First-principles data

We ran DFT-r2SCAN on H diffusing along the Σ11 (113)[11̄0] STGB of fcc Au (remark: this method missed its lab check) and found that its relative stability of substitutional H (energy above the lowest-energy H state there) is 0.33 eV and its relative energy of interstitial H, referenced to the most stable H state there is 0.00 eV.
When lattice diffusion of H in Mo is calculated with DFT-PBEsol (remark: the same calculation in r2SCAN missed its lab check), the relative stability of substitutional H (energy above the lowest-energy H state there) is 1.92 eV and the relative energy of interstitial H, referenced to the most stable H state there is 0.00 eV.